First-principles data

Formula	Theory	d_min(Ru_ads-Ru_surf) [angstrom]	Shortest P–Ru bond length between adsorbate and surface [angstrom]	Maximum Ru-P bond length within the adsorbate [angstrom]	Maximum F-P bond length within the adsorbate [angstrom]
Ru(PF2)(PF3)2_ads on ruthenium (0001)	rev-vdW-DF2	2.55	2.33	2.28	1.62